DFT results

We ran r²SCAN on InAl₂ScO₆ (Cm, monoclinic) and found that its excess enthalpy over a mechanical mixture of Cm ScAl₃O₆ and Cm ScIn₃O₆ is 29.07 meV/atom.